Computed values

Rh2CaO4 [No. 11], temperature: 300
functional: Boltzmann equation in PET-MAD, on a structure that the potential relaxed and DFT didn't
proportion of lattice thermal conductivity due to interband phonon tunnelling at 300 K (Boltzmann transport, machine-learned interatomic potential): 2.00 %
four-phonon scattering fraction for heat-carrying phonons at 300 K (BTE, MLIP): 4.0 %
κ-weighted median phonon MFP (MLIP, BTE, 300 K): 54.0 nm
a-axis lattice thermal conductivity at 300 K (BTE, machine-learned potential): 32.78 W/mK
κ_L along b at 300 K (BTE, MLIP): 29.94 W/mK
c-axis lattice thermal conductivity at 300 K from the Boltzmann transport equation with a machine-learned potential: 11.59 W/mK

Bi2SnSb2 [No. 166]
functional: r2SCAN+rVV10
degree of current spin polarization (negative when minority-spin dominated): 0.00 %
rms group velocity of electrons at the Fermi energy: 14.05 10⁵ m/s
minimum directional plasma frequency: 9.28 eV
ρλ: 8.2 10⁻¹⁶ Ω m²
resistivity–mean free path product along the most favorable axis: 8.0 10⁻¹⁶ Ω m²
ρ_0λ along the worst transport axis: 8.3 10⁻¹⁶ Ω m²

Ni4B9N9Br8(0001) slab [No. 156]
functional: r2SCAN+rVV10
surface energy: 0.14 J/m^2

AlAuHg2Te4 [No. 121]
functional: r2SCAN+rVV10
cell volume per atom: 32.1 Å³ per atom

Ru4ZrSc3 [No. 229]
functional: SCAN
net spin moment: 0.00 μB per atom

AlSiCN [No. 156]
functional: r2SCAN+rVV10
formation energy: -0.96 eV/atom

RuTeSe(100) slab [No. 198]
functional: r²SCAN
E_vac − E_VBM: 5.09 eV

PbBa3O [No. 194], temperature: 300, bands: hse06, doping: 20
functional: Boltzmann transport in two models of scattering (r2SCAN's bands fitted to HSE06's, with spin-orbit coupling)
two-signed Seebeck coefficient S (T = 300 K): 0.0 uV/K